First-principles data

| formula | space group | system | theory | remark | result |
|---|---|---|---|---|---|
| zinc blende AlN with Li on 16.7% of the cation sites and Ta on 16.7% of the cation sites | - | stress-free, one quasi-random Al32Li8Ta8N48 cell | HSE06 on r2SCAN+rVV10 geometries | not checked against measurements | valence band top measured from that of the wurtzite phase, using anion alignment -0.09 eV; conduction band minimum relative to that of the wurtzite phase, anion-aligned -0.24 eV |
| theta-alumina | C2/m | Si substitutional on Al, charge 0, spin 1/2, on the Al site with 4 O at a mean 1.77 Å, about C1 symmetry, nucleus: Al with 6 O at 1.86 to 2.00 Å, 3.29 Å from the atom with the most spin | hybrid DFT (HSE06) | this charge is never the stable one; the isotropic part lacks core polarization | ²⁷Al isotropic hyperfine coupling constant 47.5 MHz; axial part b of the aluminum-27 hyperfine interaction (A∥ = A$_{iso}$ + 2b) 2.22 MHz |
| baddeleyite (zirconia) | - | Y substitutional on Zr, charge +1, spin 1, about C1 symmetry, nucleus: O with 3 Zr at 2.07 to 2.14 Å, 5.01 Å from the atom with the most spin | hybrid DFT (HSE06) | a lower, rearranged state exists | p-orbital spin population in the atom's PAW sphere 0.023 electrons |
| ordered Hf$_{0.5}$Zr$_{0.5}$O$_{2}$ | Pc | La substitutional on Hf, μ$_{tot}$(q = +2) = 3 μB, μ$_{tot}$(q = +1) = 2 μB | hybrid DFT (HSE06) | the same atoms are lower as another defect; the spin is unsure; the host also self-traps holes; such energies were too low in their lab check | vertical optical ionization energy, hole to the valence band, initial charge state +2 1.67 eV |